Calculated properties

DFT (PBEsol) gives Cs2K2ZnSb2 (space group R-3m) a lowest zone-center optical phonon frequency (negative if imaginary) of 25.66 cm-1.

PET-OMAD-S (machine-learned potential) gives Na2CdSe2 (space group P3m1) a lowest zone-center optical phonon frequency (negative if imaginary) of 68.65 cm-1, a mean phonon thermal conductivity κ_ph at a temperature of 300 K of 1.140 W m-1 K-1, a 300 K lattice thermal conductivity (LTC) transverse to the c axis of 1.329 W m-1 K-1, a phonon thermal conductivity along the c-axis at 300 K of 0.764 W m-1 K-1 and an orientation-averaged phonon thermal conductivity at 300 K for isotopically pure material of 1.146 W m-1 K-1.

PET-OMat-S (machine-learned potential) predicts that TiNi2Si2 (space group P4/mbm) has a lowest zone-center optical phonon frequency (negative if imaginary) of 97.77 cm-1.

DFT (r2SCAN) gives CoNi5 (space group P-62m) a lowest zone-center optical phonon frequency (negative if imaginary) of 137.3 cm-1.

Stillinger-Weber (force field) predicts that HgZn4SSe4 (space group R3m) (+1% biaxial strain in the (10-10) plane, other dimensions held) has a lowest zone-center optical phonon frequency (negative if imaginary) of 37.44 cm-1.

DFT (PBEsol) gives TaMo8 (space group I4/mmm) (under 1.5 GPa) a lowest zone-center optical phonon frequency (negative if imaginary) of 128.4 cm-1.

EAM (force field) predicts that Ta5Mo2 (space group I4/mmm) has a lowest zone-center optical phonon frequency (negative if imaginary) of 68.18 cm-1.

PET-OMat-S (machine-learned potential) gives MoP2 (molybdenum diphosphide) (space group C2/m) a lowest zone-center optical phonon frequency (negative if imaginary) of 170.5 cm-1.